Within r2SCAN + SOC, orthorhombic Ba2Pd (space group Pnma) (r2SCAN structure, axes b < a < c) is found to have a product ρλ of resistivity and mean free path (constant mean free path, along a) of 26.1 ×10⁻¹⁶ Ω m², a product ρλ of resistivity and mean free path (constant mean free path, along b) of 29.5 ×10⁻¹⁶ Ω m², a product ρλ of resistivity and mean free path (constant mean free path, along c) of 65.1 ×10⁻¹⁶ Ω m² and a product ρλ of resistivity and mean free path (constant mean free path, from the conductivity's mean over directions) of 34.2 ×10⁻¹⁶ Ω m². Heusler ScNi2Sn (r2SCAN structure) was studied in r²SCAN, where its product ρλ of resistivity and mean free path (constant mean free path) equals 13.0 ×10⁻¹⁶ Ω m². Within r²SCAN, cubic AgCdSb (space group F-43m) (r2SCAN structure) (remark: without dispersion, so weakly bound layers or chains may lie too far apart) is found to have a product ρλ of resistivity and mean free path (constant mean free path) of 18.3 ×10⁻¹⁶ Ω m². cubic LiPtGa2 (space group Fm-3m) was studied in HSE06 (remark: not checked against measurements), where its product ρλ of resistivity and mean free path (constant mean free path) equals 10.9 ×10⁻¹⁶ Ω m². tetragonal Sc2Ir5SiB2 (space group P4/mbm) (r2SCAN structure) was studied in r²SCAN, where its product ρλ of resistivity and mean free path (constant mean free path, along a) equals 62.8 ×10⁻¹⁶ Ω m², its product ρλ of resistivity and mean free path (constant mean free path, along c) equals 9.89 ×10⁻¹⁶ Ω m² and its product ρλ of resistivity and mean free path (constant mean free path, from the conductivity's mean over directions) equals 22.6 ×10⁻¹⁶ Ω m². tetragonal Pt2CuIn (space group P4/mmm) (r2SCAN structure) was studied in r2SCAN + SOC, where its product ρλ of resistivity and mean free path (constant mean free path, along a) equals 19.3 ×10⁻¹⁶ Ω m², its product ρλ of resistivity and mean free path (constant mean free path, along c) equals 11.7 ×10⁻¹⁶ Ω m² and its product ρλ of resistivity and mean free path (constant mean free path, from the conductivity's mean over directions) equals 15.8 ×10⁻¹⁶ Ω m². Within r²SCAN, orthorhombic Lu3BC3 (space group Cmcm) (r2SCAN structure, axes a < b < c) is found to have a product ρλ of resistivity and mean free path (constant mean free path, along a) of 55.1 ×10⁻¹⁶ Ω m², a product ρλ of resistivity and mean free path (constant mean free path, along b) of 53.7 ×10⁻¹⁶ Ω m², a product ρλ of resistivity and mean free path (constant mean free path, along c) of 53.9 ×10⁻¹⁶ Ω m² and a product ρλ of resistivity and mean free path (constant mean free path, from the conductivity's mean over directions) of 54.2 ×10⁻¹⁶ Ω m². Within HSE06, Heusler LuPd2In (r2SCAN structure) is found to have a product ρλ of resistivity and mean free path (constant mean free path) of 10.0 ×10⁻¹⁶ Ω m². tetragonal LaIr2B2C (space group I4/mmm) (r2SCAN structure) was studied in HSE06, where its product ρλ of resistivity and mean free path (constant mean free path, along a) equals 12.0 ×10⁻¹⁶ Ω m², its product ρλ of resistivity and mean free path (constant mean free path, along c) equals 15.9 ×10⁻¹⁶ Ω m² and its product ρλ of resistivity and mean free path (constant mean free path, from the conductivity's mean over directions) equals 13.1 ×10⁻¹⁶ Ω m². Within LAK, tetragonal CaPd2Si2 (space group I4/mmm) (r2SCAN structure) is found to have a product ρλ of resistivity and mean free path (constant mean free path, along a) of 11.0 ×10⁻¹⁶ Ω m², a product ρλ of resistivity and mean free path (constant mean free path, along c) of 11.4 ×10⁻¹⁶ Ω m² and a product ρλ of resistivity and mean free path (constant mean free path, from the conductivity's mean over directions) of 11.1 ×10⁻¹⁶ Ω m². Within HSE06, zirconium thallium carbide MAX phase (r2SCAN structure) is found to have a product ρλ of resistivity and mean free path (constant mean free path, along a) of 16.3 ×10⁻¹⁶ Ω m², a product ρλ of resistivity and mean free path (constant mean free path, along c) of 85.0 ×10⁻¹⁶ Ω m² and a product ρλ of resistivity and mean free path (constant mean free path, from the conductivity's mean over directions) of 22.3 ×10⁻¹⁶ Ω m². Within TASK, tetragonal Sc2RuIn (space group P4/mmm) (remark: not checked against measurements) is found to have a product ρλ of resistivity and mean free path (constant mean free path, along a) of 24.4 ×10⁻¹⁶ Ω m², a product ρλ of resistivity and mean free path (constant mean free path, along c) of 12.3 ×10⁻¹⁶ Ω m² and a product ρλ of resistivity and mean free path (constant mean free path, averaged over directions) of 18.4 ×10⁻¹⁶ Ω m². Within HSE06, beta-SrSi2 (space group I41/amd) (r2SCAN structure) is found to have a product ρλ of resistivity and mean free path (constant mean free path, along a) of 20.8 ×10⁻¹⁶ Ω m², a product ρλ of resistivity and mean free path (constant mean free path, along c) of 38.6 ×10⁻¹⁶ Ω m² and a product ρλ of resistivity and mean free path (constant mean free path, from the conductivity's mean over directions) of 24.6 ×10⁻¹⁶ Ω m². niobium indium carbide MAX phase (space group P6_3/mmc) (r2SCAN structure) was studied in PBEsol, where its product ρλ of resistivity and mean free path (constant mean free path, along a) equals 12.8 ×10⁻¹⁶ Ω m², its product ρλ of resistivity and mean free path (constant mean free path, along c) equals 20.8 ×10⁻¹⁶ Ω m² and its product ρλ of resistivity and mean free path (constant mean free path, from the conductivity's mean over directions) equals 14.7 ×10⁻¹⁶ Ω m². Within PBEsol, hexagonal Li2Sb (space group P-62c) (r2SCAN structure) is found to have a product ρλ of resistivity and mean free path (constant mean free path, along a) of 262 ×10⁻¹⁶ Ω m², a product ρλ of resistivity and mean free path (constant mean free path, along c) of 17.7 ×10⁻¹⁶ Ω m² and a product ρλ of resistivity and mean free path (constant mean free path, from the conductivity's mean over directions) of 46.9 ×10⁻¹⁶ Ω m². hexagonal Li2Pt (space group P6/mmm) (r2SCAN structure) was studied in r2SCAN + SOC (remark: the lattice has imaginary phonons at 295 K in one or more functionals), where its product ρλ of resistivity and mean free path (constant mean free path, along a) equals 30.2 ×10⁻¹⁶ Ω m², its product ρλ of resistivity and mean free path (constant mean free path, along c) equals 6.67 ×10⁻¹⁶ Ω m² and its product ρλ of resistivity and mean free path (constant mean free path, from the conductivity's mean over directions) equals 13.9 ×10⁻¹⁶ Ω m². Within HSE06, tetragonal BaCu2Sb2 (space group P4/nmm) (r2SCAN structure) is found to have a product ρλ of resistivity and mean free path (constant mean free path, along a) of 14.8 ×10⁻¹⁶ Ω m², a product ρλ of resistivity and mean free path (constant mean free path, along c) of 64.6 ×10⁻¹⁶ Ω m² and a product ρλ of resistivity and mean free path (constant mean free path, from the conductivity's mean over directions) of 19.9 ×10⁻¹⁶ Ω m². K3Au5Pb (space group Imma) (r2SCAN structure, axes a < c < b) was studied in LAK, where its product ρλ of resistivity and mean free path (constant mean free path, along a) equals 24.5 ×10⁻¹⁶ Ω m², its product ρλ of resistivity and mean free path (constant mean free path, along b) equals 84.3 ×10⁻¹⁶ Ω m², its product ρλ of resistivity and mean free path (constant mean free path, along c) equals 58.2 ×10⁻¹⁶ Ω m² and its product ρλ of resistivity and mean free path (constant mean free path, from the conductivity's mean over directions) equals 42.9 ×10⁻¹⁶ Ω m². Within LAK, parkerite-type Ni3Bi2Se2 (r2SCAN structure, axes c < b < a) is found to have a product ρλ of resistivity and mean free path (constant mean free path, from the conductivity's mean over directions) of 22.7 ×10⁻¹⁶ Ω m². rhombohedral tetratin triphosphide (space group R-3m) (r2SCAN structure) was studied in r²SCAN, where its product ρλ of resistivity and mean free path (constant mean free path, along a) equals 17.1 ×10⁻¹⁶ Ω m², its product ρλ of resistivity and mean free path (constant mean free path, along c) equals 31.7 ×10⁻¹⁶ Ω m² and its product ρλ of resistivity and mean free path (constant mean free path, from the conductivity's mean over directions) equals 20.2 ×10⁻¹⁶ Ω m². Within r²SCAN, LuPtGe (space group Pnma) (r2SCAN structure, axes b < a < c) is found to have a product ρλ of resistivity and mean free path (constant mean free path, along a) of 20.8 ×10⁻¹⁶ Ω m², a product ρλ of resistivity and mean free path (constant mean free path, along b) of 11.6 ×10⁻¹⁶ Ω m², a product ρλ of resistivity and mean free path (constant mean free path, along c) of 26.0 ×10⁻¹⁶ Ω m² and a product ρλ of resistivity and mean free path (constant mean free path, from the conductivity's mean over directions) of 17.4 ×10⁻¹⁶ Ω m². Na3Cu4S4 (space group Pbam) (r2SCAN structure, axes c < a < b) was studied in HSE06, where its product ρλ of resistivity and mean free path (constant mean free path, along a) equals 2970 ×10⁻¹⁶ Ω m², its product ρλ of resistivity and mean free path (constant mean free path, along b) equals 4310 ×10⁻¹⁶ Ω m², its product ρλ of resistivity and mean free path (constant mean free path, along c) equals 16.4 ×10⁻¹⁶ Ω m² and its product ρλ of resistivity and mean free path (constant mean free path, from the conductivity's mean over directions) equals 48.7 ×10⁻¹⁶ Ω m². Within r²SCAN, monoclinic Sc2RuSi2 (space group C2/m) (r2SCAN structure, axes b < c < a) is found to have a product ρλ of resistivity and mean free path (constant mean free path, from the conductivity's mean over directions) of 29.3 ×10⁻¹⁶ Ω m². ZrW2 (space group Fd-3m) (r2SCAN structure) was studied in LAK, where its product ρλ of resistivity and mean free path (constant mean free path) equals 17.4 ×10⁻¹⁶ Ω m². Within r2SCAN + SOC, tetragonal CsCu4S3 (space group P4/mmm) (r2SCAN structure) is found to have a product ρλ of resistivity and mean free path (constant mean free path, along a) of 21.8 ×10⁻¹⁶ Ω m², a product ρλ of resistivity and mean free path (constant mean free path, along c) of 232 ×10⁻¹⁶ Ω m² and a product ρλ of resistivity and mean free path (constant mean free path, from the conductivity's mean over directions) of 31.2 ×10⁻¹⁶ Ω m². Within r2SCAN + SOC, Cu3Au-type HfRh3 (r2SCAN structure) is found to have a product ρλ of resistivity and mean free path (constant mean free path) of 7.49 ×10⁻¹⁶ Ω m². monoclinic La7Os4C9 (space group C2/m) (r2SCAN structure, axes b < c < a) was studied in PBEsol, where its product ρλ of resistivity and mean free path (constant mean free path, from the conductivity's mean over directions) equals 50.5 ×10⁻¹⁶ Ω m². hcp cesium (r2SCAN structure) was studied in PBEsol, where its product ρλ of resistivity and mean free path (constant mean free path, along a) equals 32.9 ×10⁻¹⁶ Ω m², its product ρλ of resistivity and mean free path (constant mean free path, along c) equals 32.1 ×10⁻¹⁶ Ω m² and its product ρλ of resistivity and mean free path (constant mean free path, from the conductivity's mean over directions) equals 32.6 ×10⁻¹⁶ Ω m². Within r2SCAN + SOC, RhPb2 (space group I4/mcm) (r2SCAN structure) is found to have a product ρλ of resistivity and mean free path (constant mean free path, along a) of 18.2 ×10⁻¹⁶ Ω m², a product ρλ of resistivity and mean free path (constant mean free path, along c) of 21.8 ×10⁻¹⁶ Ω m² and a product ρλ of resistivity and mean free path (constant mean free path, from the conductivity's mean over directions) of 19.3 ×10⁻¹⁶ Ω m². Within r2SCAN + SOC, orthorhombic Y2Ir3Si5 (space group Ibam) (r2SCAN structure, axes c < a < b) is found to have a product ρλ of resistivity and mean free path (constant mean free path, along a) of 37.2 ×10⁻¹⁶ Ω m², a product ρλ of resistivity and mean free path (constant mean free path, along b) of 38.4 ×10⁻¹⁶ Ω m², a product ρλ of resistivity and mean free path (constant mean free path, along c) of 34.0 ×10⁻¹⁶ Ω m² and a product ρλ of resistivity and mean free path (constant mean free path, from the conductivity's mean over directions) of 36.5 ×10⁻¹⁶ Ω m². La3InC (space group Pm-3m) (r2SCAN structure) was studied in r2SCAN + SOC, where its product ρλ of resistivity and mean free path (constant mean free path) equals 42.0 ×10⁻¹⁶ Ω m². Within HSE06, hexagonal ZrCo3B2 (space group P6/mmm) (remark: not checked against measurements; the lattice has imaginary phonons at 295 K in one or more functionals; this method has a lower state, which isn't used) is found to have a product ρλ of resistivity and mean free path (constant mean free path, along a) of 28.5 ×10⁻¹⁶ Ω m², a product ρλ of resistivity and mean free path (constant mean free path, along c) of 6.16 ×10⁻¹⁶ Ω m² and a product ρλ of resistivity and mean free path (constant mean free path, averaged over directions) of 12.9 ×10⁻¹⁶ Ω m².